Crystal	Symmetry	Method	Heat of formation [eV/atom]	experimental value
wurtzite MgS	-	r2SCAN meta-GGA	-1.65	MgS (Fm-3m): formation enthalpy = -346 kJ/mol (298.15 K)
MgNb4C2	P63/mmc	r2SCAN meta-GGA	-0.43	-
Sc$_{4}$CuAl$_{7}$	R$\bar{3}$m, No. 166	r2SCAN meta-GGA	-0.53	-
LuAlO3	P63cm	r2SCAN meta-GGA	-3.55	-
IrSiP	Pmn2$_{1}$, No. 31	r2SCAN meta-GGA	-0.64	-
LiAlSi$_{2}$As$_{4}$	Pmn2$_{1}$, No. 31	r2SCAN meta-GGA	-0.34	-
Mg$_{3}$HfBe$_{2}$B$_{26}$	P$\bar{1}$, No. 2	r2SCAN meta-GGA	-0.15	-
Ge2TeS3	I-4	r2SCAN meta-GGA	-0.28	-